Calculated properties

| Compound | Symmetry | System | Functional | Remark | Result |
|---|---|---|---|---|---|
| Ti4CN | I-4m2, No. 119 | -1% strain applied along the [100] axis | DFT (LDA) | - | electronic DOS in a window of about ±0.2 eV centered on the Fermi energy 0.513 states/eV per atom; strain energy E_s 1.586 meV/atom; tension-positive uniaxial stress -4.188 GPa |
| SnSi3O8 | P2/m, No. 10 | - | PBE0@PBE | - | calculated bandgap 5.83 eV |
| HfTi2VO8 | Cmmm | - | DFT-PBE | - | magnetic moment 0.08 Bohr magnetons per atom |
| Pt4GeSi3 | Pm | -0.8% uniaxial strain along [010] | DFT-PBEsol | - | electronic DOS in a window of about ±0.2 eV centered on the Fermi energy 0.246 states/eV per atom |
| FeCoSi4 | Imma, No. 74 | - | revPBE | - | electronic DOS in a window of about ±0.4 eV centered on the Fermi energy 0.588 states/eV per atom |
| ZrNb2V3N6 | P3m1, No. 156 | +2% strain applied along the [0001] axis | DFT-PBE | - | length of lattice vector a 2.911 Å; c 16.40 Å; D_calc 7.089 g/cm³; average nearest-neighbour interatomic distance 2.146 Å; distance from nitrogen to the closest atom in its first coordination shell 2.079 Å; longest N–neighbour distance in the first coordination sphere 2.533 Å |
| Hf2ZrS6 | R-3, No. 148 | +0.75% biaxial strain parallel to (0001) | PBE+D3(BJ) | - | harmonic mean of the directional hole effective masses 0.653 m₀; strain energy E_s 1.154 meV/atom; half-trace of the in-plane stress tensor (compression negative) 1.218 GPa |
| MgEuNdP3 | Pnma, No. 62 | - | PBE+U | - | formation energy -1.05 eV per atom |
| InPb2N | P63/mmc, No. 194 | - | MACE-MPA-0 (machine-learned potential) | - | B_0 35 GPa |
| MgZnO2 | P3m1, No. 156 | biaxially strained by +3.6% in the (0001) plane, cell otherwise fixed | PET-OMAD-S (machine-learned potential) | - | strain energy E_s 27.37 meV/atom; half-trace of the in-plane stress tensor (compression negative) 9.478 GPa |
| K3W2OBr10 | I4/mmm, No. 139 | - | LAK | doubtful | electronic DOS in a window of about ±0.4 eV centered on the Fermi energy 0.602 states/eV per atom |
| ZrAg5Sn2 | Pmm2, No. 25 | -2% biaxial strain parallel to (100) | DFT (LDA) | - | cell volume per atom 18.0 Å³/atom |
| YRu2Si2 | I4/mmm, No. 139 | pressure: 4 GPa | DFT-PBEsol | - | frequency of the lowest Γ-point optical mode (negative values denote imaginary frequencies) 150.0 cm⁻¹ |
| FePdB2 | I-4m2, No. 119 | - | PET-OMat-S (machine-learned potential) | - | elastic constant C44 102.8 GPa |
| HfSnO4 | Cmmm, No. 65 | uniaxial [001] strain of +1%, laterally clamped | PET-OMat-S (machine-learned potential) | - | strain energy E_s 1.607 meV/atom; tension-positive uniaxial stress 4.028 GPa |
| Mg2ZrSnO6 | Fm-3m, No. 225 | - | rSCAN | - | cell volume per atom 13.1 Å³/atom |